Computed values

- lone lead atom on a free-standing one-layer 1H-MoTe2 membrane with one vacant Te column (two Te atoms missing), where it lands: r²SCAN+rVV10 Bader effective charge of Pb, positive for electron loss 0.38 e, Pb magnetic moment (Hirshfeld) 0.00 μB, total magnetization 0.0 μB, shortest Pb–Mo distance d_min 2.99 Å